Computed values

Pd at the coincidence interface of Ru(0001) with Al-terminated α-Al2O3(0001) (preferred site, area per solute 0.76 nm², surface cell ratio 3:1, relative rotation 30°, residual Al2O3 strain -1.6% / -1.6%) was studied in r2SCAN (remark: an idealized interface, with no sites tried inside the Al2O3), where its solute-to-nearest-O distance for the Pd solute equals 2.37 Å, its solute-to-nearest-Al distance for the Pd solute equals 2.49 Å, its solute-to-nearest-Ru distance for the Pd solute equals 2.65 Å and its V_Voronoi of the Pd solute equals 13.9 Å^3.